Relaxed structures from a DFT study of the reaction Ru(EtCp)2 → Ru(EtCp)* + EtCp* (dissociative adsorption) on bare Ru(0001)

They can include metastable forms and reference structures, such as a clean host or a free molecule. Learned potentials proposed many of the starting structures, and made any amorphous part.

A slab (C14H18Ru65), relaxed in r2SCAN+rVV10 with the first 32 atoms held:
97
Lattice="10.788 0 0 -5.394 9.3427 0 0 0 25" pbc="T T F"
Ru 0 1.557 6
Ru 2.697 1.557 6
Ru 5.394 1.557 6
Ru 8.091 1.557 6
Ru -1.348 3.893 6
Ru 1.349 3.893 6
Ru 4.046 3.893 6
Ru 6.743 3.893 6
Ru -2.697 6.229 6
Ru 0 6.229 6
Ru 2.697 6.229 6
Ru 5.394 6.229 6
Ru -4.045 8.564 6
Ru -1.348 8.564 6
Ru 1.349 8.564 6
Ru 4.046 8.564 6
Ru 1.349 0.779 8.126
Ru 4.045 0.779 8.126
Ru 6.743 0.779 8.126
Ru 9.44 0.779 8.126
Ru 0 3.114 8.126
Ru 2.697 3.114 8.126
Ru 5.394 3.114 8.126
Ru 8.091 3.114 8.126
Ru -1.348 5.45 8.126
Ru 1.349 5.45 8.126
Ru 4.046 5.45 8.126
Ru 6.743 5.45 8.126
Ru -2.697 7.786 8.126
Ru 0 7.786 8.126
Ru 2.697 7.786 8.126
Ru 5.394 7.786 8.126
Ru 0.002 1.554 10.231
Ru 2.686 1.563 10.242
Ru 5.404 1.564 10.239
Ru 8.088 1.555 10.229
Ru -1.349 3.896 10.243
Ru 6.744 3.897 10.249
Ru -0.008 6.232 10.248
Ru -4.052 8.57 10.24
Ru -1.351 8.556 10.238
Ru 1.354 8.571 10.232
Ru 1.342 3.896 10.257
Ru 4.042 3.89 10.254
Ru -2.693 6.235 10.254
Ru 2.7 6.233 10.261
Ru 5.387 6.235 10.261
Ru 4.043 8.562 10.266
Ru 1.365 0.771 12.281
Ru 4.04 0.791 12.285
Ru 6.726 0.764 12.273
Ru 9.433 0.782 12.296
Ru 2.723 3.11 12.295
Ru 5.362 3.108 12.292
Ru 4.034 5.446 12.298
Ru 1.38 5.466 12.299
Ru 6.711 5.469 12.292
Ru -2.68 7.787 12.324
Ru -0.018 7.779 12.308
Ru 2.7 7.793 12.299
Ru 5.382 7.79 12.301
Ru 0.028 3.118 12.384
Ru 8.055 3.12 12.379
Ru -1.362 5.527 12.507
C -0.622 2.341 14.441
C 8.698 2.319 14.427
C -1.397 4.588 14.428
C -0.196 3.708 14.465
C 8.203 3.668 14.468
Ru -1.252 6.981 14.566
H 4.378 0.626 14.664
H 1.732 0.265 14.83
H -0.035 1.518 14.825
H 8.133 1.476 14.812
H 6.123 3.411 14.919
H 0.74 4.038 14.9
H 6.673 5.077 14.958
H 6.104 7.362 15.135
C 6.961 4.05 15.227
H -1.44 5.298 15.332
C -1.043 9.055 15.254
H 1.123 8.464 15.355
C 0.102 8.296 15.665
C -3.585 9.094 15.801
C 6.066 8.097 15.947
C -2.215 8.51 15.879
H 5.098 8.599 15.891
H 1.731 0.533 16.569
C -0.357 7.285 16.553
C 7.156 3.94 16.741
C -1.779 7.416 16.678
H 6.111 7.562 16.899
H 7.33 2.902 17.033
H 0.257 6.53 17.022
H 8.019 4.523 17.073
H 6.276 4.303 17.275
H -2.423 6.778 17.265

A slab (C14H18Ru65), relaxed in r2SCAN+rVV10 with the first 32 atoms held:
97
Lattice="10.788 0 0 -5.394 9.3427 0 0 0 25" pbc="T T F"
Ru 0 1.557 6
Ru 2.697 1.557 6
Ru 5.394 1.557 6
Ru 8.091 1.557 6
Ru -1.348 3.893 6
Ru 1.349 3.893 6
Ru 4.046 3.893 6
Ru 6.743 3.893 6
Ru -2.697 6.229 6
Ru 0 6.229 6
Ru 2.697 6.229 6
Ru 5.394 6.229 6
Ru -4.045 8.564 6
Ru -1.348 8.564 6
Ru 1.349 8.564 6
Ru 4.046 8.564 6
Ru 1.349 0.779 8.126
Ru 4.045 0.779 8.126
Ru 6.743 0.779 8.126
Ru 9.44 0.779 8.126
Ru 0 3.114 8.126
Ru 2.697 3.114 8.126
Ru 5.394 3.114 8.126
Ru 8.091 3.114 8.126
Ru -1.348 5.45 8.126
Ru 1.349 5.45 8.126
Ru 4.046 5.45 8.126
Ru 6.743 5.45 8.126
Ru -2.697 7.786 8.126
Ru 0 7.786 8.126
Ru 2.697 7.786 8.126
Ru 5.394 7.786 8.126
Ru 0.001 1.553 10.229
Ru 2.685 1.564 10.236
Ru 5.403 1.562 10.243
Ru 8.087 1.554 10.229
Ru -1.351 3.896 10.241
Ru -4.053 8.571 10.236
Ru -1.347 8.556 10.239
Ru 1.353 8.569 10.238
Ru 1.345 3.898 10.251
Ru 4.044 3.89 10.254
Ru 6.746 3.898 10.254
Ru -2.694 6.234 10.254
Ru -0.01 6.233 10.25
Ru 2.7 6.234 10.262
Ru 5.387 6.235 10.261
Ru 4.043 8.562 10.266
Ru 1.361 0.77 12.275
Ru 4.043 0.795 12.282
Ru 6.718 0.766 12.277
Ru 9.434 0.784 12.297
Ru 2.727 3.108 12.293
Ru 5.367 3.107 12.295
Ru 4.037 5.446 12.299
Ru 1.382 5.464 12.296
Ru 6.713 5.474 12.297
Ru -2.678 7.789 12.318
Ru -0.016 7.776 12.321
Ru 2.701 7.789 12.301
Ru 5.383 7.793 12.301
Ru 0.036 3.122 12.369
Ru 8.061 3.116 12.383
Ru -1.365 5.521 12.507
C -0.537 2.347 14.429
C 8.784 2.283 14.416
C -1.37 4.572 14.426
C 8.252 3.622 14.473
C -0.148 3.723 14.451
Ru -1.389 6.964 14.571
H 3.619 0.584 14.676
H 8.245 1.426 14.806
H 0.075 1.536 14.8
H 6.175 3.347 14.94
H 0.787 4.077 14.87
H 6.735 5.007 15.046
H -4.336 8.791 15.003
H 0.687 8.928 15.188
C 7.02 3.967 15.266
H -1.408 5.273 15.337
C -1.551 9.04 15.263
C -0.244 8.544 15.576
C -2.528 8.246 15.958
C -3.999 8.483 16.002
H 6.275 7.542 16.217
C -0.396 7.457 16.479
C -1.799 7.282 16.715
H 1.512 1.152 16.818
C 7.238 3.782 16.77
H 0.403 6.856 16.884
C 1.025 0.199 17.042
H 7.38 2.726 17.012
H -0.054 0.365 17.057
H 8.127 4.317 17.112
H 6.38 4.148 17.339
H -2.248 6.528 17.346
H -4.056 9.236 18.043

A slab (C14H18Ru65), relaxed in r2SCAN+rVV10 with the first 32 atoms held:
97
Lattice="10.788 0 0 -5.394 9.3427 0 0 0 25" pbc="T T F"
Ru 0 1.557 6
Ru 2.697 1.557 6
Ru 5.394 1.557 6
Ru 8.091 1.557 6
Ru -1.348 3.893 6
Ru 1.349 3.893 6
Ru 4.046 3.893 6
Ru 6.743 3.893 6
Ru -2.697 6.229 6
Ru 0 6.229 6
Ru 2.697 6.229 6
Ru 5.394 6.229 6
Ru -4.045 8.564 6
Ru -1.348 8.564 6
Ru 1.349 8.564 6
Ru 4.046 8.564 6
Ru 1.349 0.779 8.126
Ru 4.045 0.779 8.126
Ru 6.743 0.779 8.126
Ru 9.44 0.779 8.126
Ru 0 3.114 8.126
Ru 2.697 3.114 8.126
Ru 5.394 3.114 8.126
Ru 8.091 3.114 8.126
Ru -1.348 5.45 8.126
Ru 1.349 5.45 8.126
Ru 4.046 5.45 8.126
Ru 6.743 5.45 8.126
Ru -2.697 7.786 8.126
Ru 0 7.786 8.126
Ru 2.697 7.786 8.126
Ru 5.394 7.786 8.126
Ru -0.001 1.548 10.231
Ru 2.689 1.561 10.242
Ru 5.396 1.568 10.234
Ru 8.09 1.557 10.231
Ru -1.35 3.898 10.242
Ru 6.74 3.899 10.242
Ru 0.001 6.231 10.245
Ru -1.359 8.567 10.238
Ru 1.354 8.577 10.226
Ru 1.339 3.907 10.272
Ru 4.04 3.896 10.255
Ru -2.688 6.231 10.265
Ru 2.698 6.228 10.261
Ru 5.388 6.238 10.263
Ru -4.045 8.563 10.258
Ru 4.049 8.565 10.266
Ru 1.381 0.767 12.285
Ru 4.042 0.8 12.285
Ru 6.722 0.78 12.271
Ru 9.431 0.779 12.306
Ru 2.716 3.119 12.297
Ru 5.353 3.099 12.288
Ru 1.383 5.472 12.338
Ru 4.031 5.452 12.301
Ru 6.706 5.472 12.297
Ru -2.681 7.788 12.33
Ru -0.014 7.824 12.277
Ru 2.711 7.806 12.294
Ru 5.393 7.79 12.304
Ru 0.015 3.089 12.362
Ru 8.043 3.135 12.373
Ru -1.317 5.489 12.461
C -0.874 2.172 14.427
C 8.471 2.398 14.45
C 8.211 3.81 14.441
C -1.254 4.519 14.394
C -0.217 3.449 14.459
Ru -0.315 6.65 14.531
H 6.775 5.41 14.644
H -0.413 1.256 14.781
H 7.777 1.661 14.838
H 2.314 7.983 14.75
H 0.743 3.609 14.931
H 6.134 3.793 14.924
H 5.505 0.181 14.984
C 7.01 4.427 15.103
H -3.048 8.804 15.082
H -1.254 5.263 15.278
C 1.419 7.735 15.313
C 0.261 8.563 15.458
H 3.285 0.857 15.591
C 2.683 0.022 15.959
C 1.231 6.557 16.1
H 1.932 5.744 16.201
C -0.653 7.916 16.352
H 1.807 0.438 16.46
C 7.201 4.635 16.607
C -0.034 6.688 16.742
H -2.769 5.329 16.81
C -1.926 8.47 16.907
H 7.431 3.687 17.099
H 6.296 5.048 17.057
H -2.554 7.641 17.245
H -0.487 5.951 17.39
H -1.665 9.038 17.811

A slab (C14H18Ru65), relaxed in r2SCAN+rVV10 with the first 32 atoms held:
97
Lattice="10.788 0 0 -5.394 9.3427 0 0 0 25" pbc="T T F"
Ru 0 1.557 6
Ru 2.697 1.557 6
Ru 5.394 1.557 6
Ru 8.091 1.557 6
Ru -1.348 3.893 6
Ru 1.348 3.893 6
Ru 4.045 3.893 6
Ru 6.743 3.893 6
Ru -2.697 6.228 6
Ru 0 6.228 6
Ru 2.697 6.228 6
Ru 5.394 6.228 6
Ru -4.045 8.564 6
Ru -1.348 8.564 6
Ru 1.348 8.564 6
Ru 4.045 8.564 6
Ru 1.348 0.779 8.126
Ru 4.045 0.779 8.126
Ru 6.743 0.779 8.126
Ru 9.44 0.779 8.126
Ru 0 3.114 8.126
Ru 2.697 3.114 8.126
Ru 5.394 3.114 8.126
Ru 8.091 3.114 8.126
Ru -1.348 5.45 8.126
Ru 1.348 5.45 8.126
Ru 4.045 5.45 8.126
Ru 6.743 5.45 8.126
Ru -2.697 7.786 8.126
Ru 0 7.786 8.126
Ru 2.697 7.786 8.126
Ru 5.394 7.786 8.126
Ru 8.09 1.564 10.245
Ru -1.353 3.892 10.25
Ru 6.741 3.891 10.247
Ru 5.39 6.232 10.247
Ru 4.047 8.561 10.249
Ru 0.005 1.562 10.254
Ru 2.693 1.552 10.259
Ru 5.385 1.558 10.259
Ru 1.34 3.896 10.26
Ru 4.046 3.896 10.259
Ru -2.699 6.229 10.251
Ru -0.002 6.233 10.251
Ru 2.692 6.226 10.261
Ru -4.052 8.565 10.25
Ru -1.347 8.564 10.253
Ru 1.347 8.566 10.254
Ru 1.353 0.778 12.304
Ru 4.015 0.78 12.299
Ru 6.722 0.796 12.322
Ru 9.448 0.785 12.333
Ru 0.002 3.124 12.303
Ru 2.694 3.118 12.307
Ru 5.376 3.139 12.298
Ru 8.092 3.163 12.29
Ru 1.332 5.428 12.3
Ru 4.054 5.429 12.298
Ru 6.734 5.449 12.305
Ru -1.353 5.456 12.304
Ru -2.704 7.784 12.305
Ru -0.034 7.765 12.297
Ru 2.691 7.767 12.33
Ru 5.435 7.769 12.292
C 8.267 0.111 14.219
H 9.281 0.648 14.247
C 7.038 0.799 14.675
H 6.894 1.872 14.681
H 3.554 7.336 14.736
C 2.753 8.064 14.712
H -1.272 9.157 15.041
H 9.007 3.07 15.239
H 4.648 2.215 15.335
C 1.484 7.938 15.378
C 0.805 9.19 15.367
C 4.812 0.113 15.849
H 1.094 7.018 15.789
H -1.7 4.697 15.897
C -1.485 3.65 16.119
C 4.547 1.567 16.212
H -0.402 3.548 16.223
Ru 8.104 0.07 16.438
H 3.529 1.69 16.583
H -0.798 8.792 16.691
H -0.045 1.229 16.815
H 5.243 1.915 16.98
H 7.489 3.387 17.257
C 9.876 0.919 17.381
C 8.56 3.187 17.366
C 8.742 1.738 17.692
H 4.922 8.107 17.807
C 4.253 8.949 17.898
H -1.897 3.778 18.23
C 7.814 0.914 18.411
C 2.976 8.945 18.538
H 6.858 1.237 18.794
H 2.514 8.102 19.027

A slab (C14H18Ru65), relaxed in r2SCAN+rVV10 with the first 32 atoms held:
97
Lattice="10.788 0 0 -5.394 9.3427 0 0 0 25" pbc="T T F"
Ru 0 1.557 6
Ru 2.697 1.557 6
Ru 5.394 1.557 6
Ru 8.091 1.557 6
Ru -1.348 3.893 6
Ru 1.349 3.893 6
Ru 4.046 3.893 6
Ru 6.743 3.893 6
Ru -2.697 6.229 6
Ru 0 6.229 6
Ru 2.697 6.229 6
Ru 5.394 6.229 6
Ru -4.045 8.564 6
Ru -1.348 8.564 6
Ru 1.349 8.564 6
Ru 4.046 8.564 6
Ru 1.349 0.779 8.126
Ru 4.045 0.779 8.126
Ru 6.743 0.779 8.126
Ru 9.44 0.779 8.126
Ru 0 3.114 8.126
Ru 2.697 3.114 8.126
Ru 5.394 3.114 8.126
Ru 8.091 3.114 8.126
Ru -1.348 5.45 8.126
Ru 1.349 5.45 8.126
Ru 4.046 5.45 8.126
Ru 6.743 5.45 8.126
Ru -2.697 7.786 8.126
Ru 0 7.786 8.126
Ru 2.697 7.786 8.126
Ru 5.394 7.786 8.126
Ru 5.393 1.567 10.244
Ru 4.047 3.896 10.249
Ru 6.736 3.896 10.241
Ru -2.702 6.232 10.241
Ru -0.003 6.228 10.245
Ru -1.357 8.563 10.245
Ru 1.349 8.567 10.234
Ru -0.004 1.555 10.254
Ru 2.684 1.565 10.257
Ru 8.085 1.559 10.251
Ru -1.359 3.898 10.269
Ru 1.35 3.898 10.252
Ru 2.702 6.231 10.257
Ru 5.38 6.237 10.257
Ru -4.047 8.561 10.251
Ru 4.043 8.559 10.258
Ru 1.332 0.778 12.304
Ru 4.013 0.802 12.313
Ru 6.754 0.805 12.346
Ru 9.468 0.783 12.294
Ru 0.13 3.043 12.348
Ru 2.685 3.132 12.3
Ru 7.982 3.081 12.348
Ru 5.405 3.159 12.296
Ru 1.367 5.423 12.296
Ru 4.056 5.424 12.298
Ru 6.723 5.464 12.306
Ru -1.372 5.558 12.346
Ru -2.727 7.753 12.296
Ru -0.023 7.767 12.306
Ru 5.42 7.793 12.3
Ru 2.69 7.794 12.387
Ru -1.285 3.844 14.122
H 3.689 0.912 14.206
C 0.323 7.859 14.432
C 7.069 0.427 14.506
C 1.725 7.427 14.458
C 2.554 8.589 14.5
C 0.32 9.309 14.501
H 2.035 6.447 14.805
H 7.37 1.377 14.921
H 5.391 2.726 14.906
H -0.464 7.287 14.904
H 3.559 8.605 14.903
C 4.521 0.741 14.97
H 6.258 5.381 15.092
H -2.488 6.821 15.364
C 4.824 2.089 15.597
H 3.97 0.101 15.67
H 3.9 2.619 15.834
H 9.431 1.576 16.044
H 0.875 3.072 15.996
C -0.137 3.443 16.03
C -0.531 4.813 16.038
H 0.141 5.656 16.046
C 6.5 5.877 16.04
C -1.319 2.654 16.056
H 7.313 3.251 16.092
C 8.351 3.539 16.071
C -1.959 4.883 16.071
H 5.951 6.82 16.056
C -2.792 6.125 16.156
H 5.405 1.965 16.515
H 6.13 5.251 16.856
H -2.572 6.624 17.109

A slab (C14H18Ru65), relaxed in r2SCAN+rVV10 with the first 32 atoms held:
97
Lattice="10.788 0 0 -5.394 9.3427 0 0 0 27.5" pbc="T T F"
Ru 0 1.557 6
Ru 2.697 1.557 6
Ru 5.394 1.557 6
Ru 8.091 1.557 6
Ru -1.348 3.893 6
Ru 1.349 3.893 6
Ru 4.046 3.893 6
Ru 6.743 3.893 6
Ru -2.697 6.229 6
Ru 0 6.229 6
Ru 2.697 6.229 6
Ru 5.394 6.229 6
Ru -4.045 8.564 6
Ru -1.348 8.564 6
Ru 1.349 8.564 6
Ru 4.046 8.564 6
Ru 1.349 0.779 8.126
Ru 4.045 0.779 8.126
Ru 6.743 0.779 8.126
Ru 9.44 0.779 8.126
Ru 0 3.114 8.126
Ru 2.697 3.114 8.126
Ru 5.394 3.114 8.126
Ru 8.091 3.114 8.126
Ru -1.348 5.45 8.126
Ru 1.349 5.45 8.126
Ru 4.046 5.45 8.126
Ru 6.743 5.45 8.126
Ru -2.697 7.786 8.126
Ru 0 7.786 8.126
Ru 2.697 7.786 8.126
Ru 5.394 7.786 8.126
Ru 5.393 1.548 10.241
Ru 8.087 1.549 10.235
Ru -1.356 3.897 10.25
Ru 4.034 3.899 10.242
Ru 6.748 3.898 10.236
Ru -0.002 6.228 10.245
Ru 2.698 6.23 10.23
Ru 5.386 6.233 10.235
Ru 1.348 8.567 10.229
Ru -0.004 1.552 10.261
Ru 2.697 1.563 10.253
Ru 1.343 3.9 10.257
Ru -2.702 6.223 10.251
Ru -4.051 8.567 10.262
Ru -1.35 8.562 10.255
Ru 4.047 8.568 10.263
Ru 1.352 0.785 12.301
Ru 4.025 0.814 12.294
Ru 6.74 0.796 12.275
Ru 9.439 0.776 12.296
Ru 0.003 3.081 12.296
Ru 2.714 3.097 12.297
Ru 5.383 3.114 12.286
Ru 8.087 3.129 12.312
Ru 4.055 5.441 12.278
Ru 6.747 5.438 12.319
Ru -2.723 7.813 12.298
Ru 2.703 7.78 12.285
Ru 5.388 7.795 12.299
Ru 1.359 5.435 12.394
Ru -0.015 7.823 12.391
Ru -1.433 5.406 12.494
C -0.679 5.863 14.418
C 0.71 5.321 14.462
C 1.624 6.422 14.464
C -0.528 7.34 14.462
C 0.859 7.683 14.501
Ru 8.093 4.643 14.561
H 5.588 2.993 14.703
H 4.653 5.531 14.742
H 0.93 4.353 14.898
H 2.63 6.364 14.859
H -1.304 7.975 14.876
H 2.404 9.114 14.886
H 6.162 0.418 14.972
H 6.161 7.499 15.164
C 1.386 8.89 15.228
C 6.37 3.479 15.281
H -1.284 5.511 15.334
H 7.952 1.891 15.456
C 7.59 2.868 15.726
C 5.102 5.706 15.734
H 4.523 7.79 15.748
C 6.273 4.793 15.854
C 5.417 7.182 15.903
H 4.349 5.388 16.469
C 8.24 3.794 16.586
C 7.437 4.98 16.654
C 1.381 8.674 16.744
H 5.803 7.404 16.901
H 2.012 7.825 17.016
H -1.592 3.643 17.066
H 0.369 8.471 17.102
H -3.109 5.876 17.206
H 7.15 0.215 17.265

A slab (C14H18Ru65), relaxed in r2SCAN+rVV10 with the first 32 atoms held:
97
Lattice="10.788 0 0 -5.394 9.3427 0 0 0 27.5" pbc="T T F"
Ru 0 1.557 6
Ru 2.697 1.557 6
Ru 5.394 1.557 6
Ru 8.091 1.557 6
Ru -1.348 3.893 6
Ru 1.349 3.893 6
Ru 4.046 3.893 6
Ru 6.743 3.893 6
Ru -2.697 6.229 6
Ru 0 6.229 6
Ru 2.697 6.229 6
Ru 5.394 6.229 6
Ru -4.045 8.564 6
Ru -1.348 8.564 6
Ru 1.349 8.564 6
Ru 4.046 8.564 6
Ru 1.349 0.779 8.126
Ru 4.045 0.779 8.126
Ru 6.743 0.779 8.126
Ru 9.44 0.779 8.126
Ru 0 3.114 8.126
Ru 2.697 3.114 8.126
Ru 5.394 3.114 8.126
Ru 8.091 3.114 8.126
Ru -1.348 5.45 8.126
Ru 1.349 5.45 8.126
Ru 4.046 5.45 8.126
Ru 6.743 5.45 8.126
Ru -2.697 7.786 8.126
Ru 0 7.786 8.126
Ru 2.697 7.786 8.126
Ru 5.394 7.786 8.126
Ru 0.004 1.552 10.24
Ru 2.693 1.553 10.234
Ru 1.352 3.903 10.232
Ru 4.047 3.898 10.242
Ru -2.696 6.218 10.24
Ru -4.053 8.559 10.241
Ru -1.343 8.563 10.243
Ru 5.394 1.564 10.252
Ru 8.089 1.559 10.253
Ru -1.355 3.895 10.259
Ru 6.738 3.913 10.263
Ru -0.009 6.22 10.264
Ru 2.699 6.232 10.262
Ru 5.387 6.233 10.251
Ru 1.346 8.558 10.264
Ru 4.036 8.562 10.28
Ru 1.361 0.8 12.276
Ru 4.05 0.822 12.281
Ru 6.721 0.775 12.298
Ru 9.435 0.803 12.319
Ru 0.117 3.065 12.304
Ru 2.683 3.104 12.292
Ru 5.396 3.108 12.297
Ru 7.98 3.05 12.331
Ru 4.015 5.406 12.295
Ru 1.383 5.454 12.307
Ru -2.673 7.81 12.324
Ru 0.019 7.781 12.311
Ru 2.656 7.784 12.299
Ru 5.361 7.795 12.329
Ru -1.34 5.425 12.432
Ru 6.719 5.446 12.387
C -1.698 6.995 14.232
H 4.786 7.838 14.209
Ru -1.254 3.486 14.284
C -2.908 7.777 14.426
H 9.51 0.442 14.625
C -2.054 5.543 14.562
C 7.233 5.528 14.556
C 6.755 6.866 14.552
H -0.745 7.384 14.599
H 6.631 1.619 14.756
H 4.356 5.437 14.897
H -2.914 8.759 14.887
H 6.685 4.72 15.025
C 5.415 7.328 15.014
C 9.57 1.39 15.155
H 0.983 1.829 15.198
C -0.019 2.09 15.505
H -1.595 5.404 15.553
C 4.525 6.253 15.612
H 2.008 8.79 15.63
H 5.568 8.157 15.717
C 7.038 1.577 15.779
C 8.455 2.045 15.781
H 3.548 6.664 15.872
C 6.892 0.147 16.297
H 0.444 9.205 16.322
H 6.431 2.267 16.373
C -0.382 3.174 16.353
C -1.8 3.132 16.513
H 4.98 5.828 16.51
H 0.296 3.889 16.794
H 8.393 3.839 17.074
H 7.307 0.037 17.302

A slab (C14H18Ru65), relaxed in r2SCAN+rVV10 with the first 32 atoms held:
97
Lattice="10.788 0 0 -5.394 9.3427 0 0 0 27.5" pbc="T T F"
Ru 0 1.557 6
Ru 2.697 1.557 6
Ru 5.394 1.557 6
Ru 8.091 1.557 6
Ru -1.348 3.893 6
Ru 1.349 3.893 6
Ru 4.046 3.893 6
Ru 6.743 3.893 6
Ru -2.697 6.229 6
Ru 0 6.229 6
Ru 2.697 6.229 6
Ru 5.394 6.229 6
Ru -4.045 8.564 6
Ru -1.348 8.564 6
Ru 1.349 8.564 6
Ru 4.046 8.564 6
Ru 1.349 0.779 8.126
Ru 4.045 0.779 8.126
Ru 6.743 0.779 8.126
Ru 9.44 0.779 8.126
Ru 0 3.114 8.126
Ru 2.697 3.114 8.126
Ru 5.394 3.114 8.126
Ru 8.091 3.114 8.126
Ru -1.348 5.45 8.126
Ru 1.349 5.45 8.126
Ru 4.046 5.45 8.126
Ru 6.743 5.45 8.126
Ru -2.697 7.786 8.126
Ru 0 7.786 8.126
Ru 2.697 7.786 8.126
Ru 5.394 7.786 8.126
Ru 5.391 1.553 10.246
Ru 4.036 3.896 10.234
Ru 6.749 3.89 10.239
Ru -2.701 6.227 10.249
Ru -0.002 6.231 10.241
Ru 2.701 6.236 10.225
Ru 5.387 6.234 10.225
Ru 1.349 8.565 10.23
Ru -0.007 1.552 10.265
Ru 2.696 1.561 10.254
Ru 8.09 1.556 10.253
Ru -1.361 3.897 10.256
Ru 1.34 3.898 10.253
Ru -4.05 8.566 10.262
Ru -1.355 8.56 10.26
Ru 4.045 8.569 10.262
Ru 1.351 0.784 12.301
Ru 4.019 0.816 12.294
Ru 6.745 0.797 12.294
Ru 9.449 0.773 12.301
Ru -0.002 3.078 12.296
Ru 2.716 3.1 12.293
Ru 5.37 3.103 12.277
Ru 8.087 3.144 12.342
Ru 4.062 5.435 12.264
Ru 6.744 5.429 12.305
Ru -2.732 7.803 12.31
Ru 2.705 7.764 12.295
Ru 5.381 7.79 12.297
Ru 1.369 5.435 12.357
Ru -0.028 7.818 12.38
Ru -1.402 5.422 12.481
H 6.899 0.555 14.344
C 0.831 5.41 14.422
C -0.581 5.898 14.406
C 1.707 6.557 14.424
C -0.476 7.376 14.478
C 0.893 7.783 14.492
Ru -2.76 4.994 14.569
H 5.12 4.401 14.741
H 2.717 6.512 14.815
H 1.1 4.475 14.901
H 5.204 7.101 14.913
H -1.268 7.986 14.897
C 1.342 9.09 15.104
C 6.019 4.523 15.332
H -1.122 5.426 15.304
H -3.472 8.365 15.271
H 3.469 8.745 15.256
H 6.85 2.448 15.383
H 5.912 0.133 15.715
C 6.92 3.475 15.699
C 6.457 5.75 15.937
C 5.722 7.047 15.884
C 2.63 9.006 15.908
H -4.827 9.188 16.026
C -4.211 8.288 16.074
H 8.253 0.628 16.366
C 7.918 4.037 16.542
H 4.933 7.017 16.649
C 7.634 5.438 16.682
H 2.554 8.257 16.7
H 8.755 3.508 16.971
H -3.692 8.284 17.036
H -2.564 6.145 17.247

A slab (C14H18Ru65), relaxed in r2SCAN+rVV10 with the first 32 atoms held:
97
Lattice="10.788 0 0 -5.394 9.3427 0 0 0 27.5" pbc="T T F"
Ru 0 1.557 6
Ru 2.697 1.557 6
Ru 5.394 1.557 6
Ru 8.091 1.557 6
Ru -1.348 3.893 6
Ru 1.348 3.893 6
Ru 4.045 3.893 6
Ru 6.743 3.893 6
Ru -2.697 6.228 6
Ru 0 6.228 6
Ru 2.697 6.228 6
Ru 5.394 6.228 6
Ru -4.045 8.564 6
Ru -1.348 8.564 6
Ru 1.348 8.564 6
Ru 4.045 8.564 6
Ru 1.348 0.779 8.126
Ru 4.045 0.779 8.126
Ru 6.743 0.779 8.126
Ru 9.44 0.779 8.126
Ru 0 3.114 8.126
Ru 2.697 3.114 8.126
Ru 5.394 3.114 8.126
Ru 8.091 3.114 8.126
Ru -1.348 5.45 8.126
Ru 1.348 5.45 8.126
Ru 4.045 5.45 8.126
Ru 6.743 5.45 8.126
Ru -2.697 7.786 8.126
Ru 0 7.786 8.126
Ru 2.697 7.786 8.126
Ru 5.394 7.786 8.126
Ru 8.093 1.554 10.248
Ru 6.741 3.9 10.245
Ru 5.392 6.226 10.247
Ru 4.042 8.567 10.248
Ru -0.007 1.559 10.25
Ru 2.699 1.557 10.254
Ru 5.392 1.559 10.254
Ru -1.343 3.899 10.254
Ru 1.345 3.887 10.26
Ru 4.037 3.894 10.26
Ru -2.701 6.227 10.25
Ru -0.009 6.231 10.261
Ru 2.698 6.231 10.259
Ru -4.048 8.565 10.251
Ru -1.35 8.569 10.251
Ru 1.343 8.561 10.26
Ru 1.342 0.778 12.305
Ru 4.012 0.759 12.297
Ru 6.735 0.76 12.329
Ru 9.481 0.761 12.292
Ru 0.005 3.115 12.306
Ru 2.668 3.115 12.3
Ru 5.375 3.134 12.323
Ru 8.101 3.118 12.332
Ru -1.347 5.46 12.304
Ru 1.346 5.454 12.306
Ru 4.028 5.474 12.298
Ru 6.744 5.498 12.289
Ru -2.701 7.792 12.305
Ru -0.016 7.764 12.299
Ru 2.706 7.764 12.298
Ru 5.386 7.784 12.305
C 6.933 2.436 14.207
H 7.959 2.955 14.239
H 7.581 0.303 14.719
C 6.791 1.044 14.697
C 5.72 3.143 14.678
H 5.597 4.219 14.688
H 2.794 2.222 15.072
H -3.009 5.365 15.228
C 5.528 0.941 15.38
C 4.874 2.207 15.379
H 3.379 4.608 15.374
H 5.126 0.029 15.795
C 3.497 2.5 15.875
H -2.858 6.983 15.895
C -2.678 5.927 16.106
C 3.27 3.959 16.248
H -1.598 5.785 16.192
Ru 6.802 2.384 16.424
H 2.258 4.103 16.628
H 3.274 1.838 16.716
H -1.31 3.457 16.748
H 3.981 4.285 17.011
C 8.616 3.174 17.335
H 6.305 5.716 17.269
C 7.37 5.481 17.36
H 8.998 1.006 17.742
C 7.512 4.025 17.672
C 8.357 1.867 17.851
H -3.055 6.054 18.223
C 6.574 3.225 18.405
C 7.093 1.897 18.515
H 5.635 3.576 18.808
H 6.615 1.065 19.009
